{"compound": "Cd3HgZn6S10", "space_group": "Pm", "method": "PET-MAD-S 1.6+D3(BJ) (machine-learned potential)", "formation energy per atom [eV per atom]": -0.89}
{"compound": "RuNiAl2", "space_group": "P4/mmm", "method": "SCAN", "remark": "doubtful: it includes the strain energy of another functional's geometry", "formation energy per atom [eV per atom]": -0.85}
{"compound": "FeSbO4", "space_group": "I4_1md, #109", "method": "r2SCAN", "remark": "doubtful: a missing or small moment may come from starting with too little spin, or none", "formation energy per atom [eV per atom]": -1.57}
{"compound": "AgIn6Sb", "space_group": "P4/mmm, #123", "method": "r2SCAN", "formation energy per atom [eV per atom]": 0.06}
{"compound": "TiGeO4", "space_group": "I-4m2, #119", "method": "PBEsol", "formation energy per atom [eV per atom]": -2.39}
{"compound": "Ti3Si", "space_group": "Cmcm, #63", "method": "PET-OMat-S (machine-learned potential)", "formation energy per atom [eV per atom]": -0.48}
{"compound": "ZrV2Te4", "space_group": "C2/m, #12", "method": "PET-OMat-S (machine-learned potential)", "remark": "not the ground state", "formation energy per atom [eV per atom]": -0.51}
{"compound": "HfSn2S4Se2", "space_group": "P-3m1, #164", "method": "r2SCAN+D3(BJ)", "formation energy per atom [eV per atom]": -0.96}
{"compound": "Ni2Cu", "space_group": "P2/m, #10", "method": "MACE-MPA-0 (machine-learned potential)", "formation energy per atom [eV per atom]": 0.03}
{"compound": "KIrS2", "space_group": "R-3m, #166", "method": "HSE06", "formation energy per atom [eV per atom]": -0.88}
{"compound": "FeCo2Rh", "space_group": "I4/mmm", "method": "PET-OMat-S (machine-learned potential)", "formation energy per atom [eV per atom]": 0.04}
{"compound": "Nb2Rh2GaBi", "space_group": "I-42d, #122", "method": "r2SCAN", "formation energy per atom [eV per atom]": -0.43}
{"compound": "Sr2CdPBi", "space_group": "Cmc2_1, #36", "method": "AM05", "remark": "doubtful: it includes the strain energy of another functional's geometry", "formation energy per atom [eV per atom]": -0.77}
{"compound": "Ba2BiPbS6", "space_group": "P4/mmm, #123", "method": "r2SCAN", "formation energy per atom [eV per atom]": -0.96}
{"compound": "Ni2Ge", "space_group": "P-62m, #189", "method": "r2SCAN", "formation energy per atom [eV per atom]": -0.26, "observed": "Ni2Ge (Pnma): formation enthalpy -26.3 kcal/mol (298 K)"}
{"compound": "Rh5Cu3", "space_group": "Cmmm, #65", "method": "HSE06", "formation energy per atom [eV per atom]": 0.11}
{"compound": "SrPdCuGe2", "space_group": "I-4m2", "method": "PBEsol", "formation energy per atom [eV per atom]": -0.56}
{"compound": "Fe2Ni2OsIr7", "space_group": "Cmm2, #35", "method": "PET-OMat-S (machine-learned potential)", "formation energy per atom [eV per atom]": 0.01}
{"compound": "Au2In2Bi", "space_group": "P-3m1", "method": "RPA@r2SCAN", "formation energy per atom [eV per atom]": -0.10}
{"compound": "KNaSrCaBr6", "space_group": "R3", "method": "TPSS", "remark": "doubtful: it includes the strain energy of another functional's geometry", "formation energy per atom [eV per atom]": -2.04}
{"compound": "VPtS2Te2", "space_group": "P2/m", "method": "rev-vdW-DF2", "formation energy per atom [eV per atom]": -0.47}
{"compound": "PbZn4Se5", "space_group": "I-4m2, #119", "method": "PET-MAD-S 1.6 (machine-learned potential)", "formation energy per atom [eV per atom]": -0.74}
{"compound": "Zn2CdPb4STe6", "space_group": "Cm, #8", "method": "r2SCAN", "formation energy per atom [eV per atom]": -0.44}
{"compound": "ScSn2TaO6", "space_group": "Fm-3m, #225", "method": "HSE06", "remark": "doubtful: it includes the strain energy of another functional's geometry", "formation energy per atom [eV per atom]": -2.29}